First-principles data

AlMe2Cl adsorbed on 4H-SiC(000-1), with one H on each top C atom, adsorbed without dissociation, 1.02/nm² by rev-vdW-DF2//r2SCAN+rVV10 (remark: not checked against measurements; counts from the monomer, though the vapour can be largely dimers) → electronic adsorption energy ΔE_ads, exothermic negative -0.42 eV
CH4 adsorbed on the α-cristobalite SiO2 (101) surface with 2.4 OSiMe3 nm⁻² and 2.4 OH nm⁻², adsorbed without dissociation, 0.61/nm² by ωB97M-V//r2SCAN+rVV10 (remark: not checked against measurements; one of several forms of this termination) → electronic adsorption energy ΔE_ads, exothermic negative -0.24 eV
dicobalt hexacarbonyl tert-butylacetylene adsorbed on Si(111), with one H on each top Si atom, adsorbed without dissociation, 0.87/nm² by ωB97M-V//r2SCAN+rVV10 (remark: not checked against measurements) → electronic adsorption energy ΔE_ads, exothermic negative -0.81 eV
(2,4-dimethylpentadienyl)(ethylcyclopentadienyl)ruthenium adsorbed on β-Si3N4(0001) with 6.0 F and 6.0 NH per nm², adsorbed without dissociation, 0.67/nm² by rev-vdW-DF2//r2SCAN+rVV10 (remark: not checked against measurements) → electronic adsorption energy ΔE_ads, exothermic negative -0.54 eV
TiBr4 adsorbed on Si-terminated C54-TiSi2(111) precovered with 8.8 Si per nm², 1.36 nm² cell by rev-vdW-DF2 (remark: this method missed its lab check on clean surfaces) → adsorbate binding energy (negative = attractive) -0.67 eV
Al(CH3)3* on CH3-precovered Mo(110), 7.1 CH3 nm⁻², periodic surface cell of 1.12 square nanometres by rev-vdW-DF2 (remark: this method missed its lab check on clean surfaces) → adsorbate binding energy (negative = attractive) -0.56 eV
SiH2(NEt2)2 adsorbed on bare NiSi(010), in the setting Pnma, whose b is the shortest axis, coverage 0.44 per nm², intact by r2SCAN+rVV10 (remark: not checked against measurements; the thin slab distorts; the surface is metastable, as it has a lower form) → electronic adsorption energy ΔE_ads, exothermic negative -2.60 eV
trisilylamine adsorbed on bare monoclinic ZrO2(-111), adsorbed without dissociation, 0.75/nm² by ωB97M-V//r2SCAN+rVV10 (remark: not checked against measurements; at best metastable, as a reacted form is lower in r2SCAN+rVV10) → electronic adsorption energy ΔE_ads, exothermic negative -1.72 eV
RuCp2 adsorbed on hydroxylated monoclinic HfO2(001), with 7.6 bridging OH per nm², adsorbed without dissociation, 0.95/nm² by rev-vdW-DF2//r2SCAN+rVV10 (remark: not checked against measurements) → electronic adsorption energy ΔE_ads, exothermic negative -0.60 eV
CH3N(CH3)CH2C(CH3)O adsorbed on δ-Ni2Si(100) (b < a < c setting) with Ni termination by r2SCAN+rVV10//rev-vdW-DF2 (remark: the same calculation in rev-vdW-DF2 missed its lab check) → adsorbate binding energy (negative = attractive) -2.35 eV, formation energy (gas-phase reference states: CH4, H2O, NH3, H2) 3.76 eV
PH3 adsorbed on Ru(0001), with a quarter layer of O in hcp hollows (2×2), coverage 0.99 per nm², intact by rev-vdW-DF2 (remark: not checked against measurements; at best metastable, as a reacted form is lower in r2SCAN+rVV10) → electronic adsorption energy ΔE_ads, exothermic negative -1.82 eV
InMe3 adsorbed on hydroxylated α-Al2O3(0001), with 15.3 bridging OH per nm², adsorbed without dissociation, 0.73/nm² by r2SCAN+rVV10 (remark: not checked against measurements) → electronic adsorption energy ΔE_ads, exothermic negative -1.29 eV
NiCp2 adsorbed on Ni(111) by optB88-vdW//rev-vdW-DF2 (remark: the same calculation in rev-vdW-DF2 missed its lab check) → adsorbate binding energy (negative = attractive) -1.64 eV, formation energy with Ni(s), CH4(g) and H2(g) as reference states 11.23 eV
NF3 on the unpassivated (111) face of bixbyite-phase In2O3, adsorbed without dissociation, 0.56/nm² by RPBE-D3//r2SCAN+rVV10 (remark: not checked against measurements; at best metastable, as a reacted form is lower in r2SCAN+rVV10) → electronic adsorption energy ΔE_ads, exothermic negative -0.15 eV
SiF2 adsorbate on NiSi2(111), Si-terminated by rev-vdW-DF2 (remark: this method missed its lab check) → adsorbate binding energy (negative = attractive) -1.43 eV, formation energy referenced to gas-phase HF, SiH4 and H2 -2.53 eV
adsorbed H2O on tetragonal MoSi2(112) (Si termination, 12.1 O/nm² preadsorbed), periodic surface cell of 1.24 square nanometres by r2SCAN+rVV10//rev-vdW-DF2 (remark: the same calculation in rev-vdW-DF2 missed its lab check on clean surfaces; the surface itself rearranges; the layer has a lower arrangement that the search missed; may include a further rebuilding of the surface) → adsorbate binding energy (negative = attractive) -1.41 eV, adsorption energy relative to that on the clean surface (positive = destabilized) -0.85 eV
TaBr3 on N-terminated ε-TaN(10-11) by optB88-vdW//rev-vdW-DF2 (remark: the same calculation in rev-vdW-DF2 missed its lab check) → adsorbate binding energy (negative = attractive) -6.01 eV, formation energy with Ta(s), HBr(g) and H2(g) as reference states -6.15 eV
AlCl3 over hydroxylated h-La2O3(0001) (hexagonal, 10.0 OH per nm²), adsorbed without dissociation, 0.83/nm² by RPA@PBEsol//r2SCAN+rVV10 (remark: not checked against measurements; partly dissociated, with a bond stretched by over 18%; one of several forms of this termination; counts from the monomer, though the vapour can be largely dimers; the surface is metastable, as it has a lower form; a bond of the surface opens) → electronic adsorption energy ΔE_ads, exothermic negative -3.65 eV
Ga(NEt2)3 adsorbed on bare Cu(111), adsorbed without dissociation, 0.67/nm² by r2SCAN+rVV10 (remark: this method missed its lab check; counts from the monomer, though the vapour can be largely dimers) → electronic adsorption energy ΔE_ads, exothermic negative -2.25 eV
SiH2(NEt2)2 adsorbed on hydroxylated rutile SnO2(110), with 4.7 terminal OH and 4.7 bridging OH per nm², adsorbed without dissociation, 0.58/nm² by rev-vdW-DF2//r2SCAN+rVV10 (remark: not checked against measurements; the gap nearly closes, so it's sensitive to the cell and method; depends on the slab's thickness; at best metastable, as a reacted form is lower in r2SCAN+rVV10) → electronic adsorption energy ΔE_ads, exothermic negative -0.77 eV
WF6 on unpassivated MgO(100), adsorbed without dissociation, 0.71/nm² by ωB97M-V//r2SCAN+rVV10 (remark: not checked against measurements; a bond of the surface opens) → electronic adsorption energy ΔE_ads, exothermic negative -2.20 eV
adsorbed HI on hydroxylated anatase-TiO2(001), 4.7 terminal OH/nm², adsorbed without dissociation, 0.78/nm² by RPBE-D3//r2SCAN+rVV10 (remark: not checked against measurements; the real surface's reconstruction is left out; at best metastable, as a reacted form is lower in r2SCAN+rVV10) → electronic adsorption energy ΔE_ads, exothermic negative -0.39 eV
EtCpH adsorbed on Si-terminated CoSi2(111), EtCpH: 1-ethylcyclopentadiene by r2SCAN+rVV10//rev-vdW-DF2 (remark: the same calculation in rev-vdW-DF2 missed its lab check) → adsorbate binding energy (negative = attractive) -1.48 eV, formation energy with CH4(g) and H2(g) as reference states 6.55 eV
Al(C2H5)2Cl on Al-terminated gamma-TiAl(110) by RPBE//rev-vdW-DF2 (remark: the same calculation in rev-vdW-DF2 missed its lab check; some starts fell apart, so it may be short-lived) → adsorbate binding energy (negative = attractive) -0.45 eV, formation energy w.r.t. Al(s) + CH4(g) + HCl(g) + H2(g) 1.69 eV